DFT results

Formula  System  Method  Remark  Relative energy E_rel with the polar configuration as reference [meV per 4-atom cell]
SnS-structured monolayer GeS  at +2% biaxial strain, in a form with the cell's two metals shifted opposite ways, on the polar form's lattice  DFT (LDA)  not checked against measurements  107.26